crystal & system & theory & remark & solution energy (taking up monoclinic TaON and giving off monoclinic HfO2) [eV per Ta] & absolute change in vacuum-level offset upon doping [eV] \\
\hline
free-standing ($\bar{1}$11) slab of monoclinic (P21/c) HfO$_2$ with 6 cation layers & bare, doped with 1 Ta for Hf and 1 N for O per 44 Å² cell, dopants in the middle layers & PBEsol on r2SCAN+rVV10 geometries & not checked against measurements & 0.506 & 0.13 \\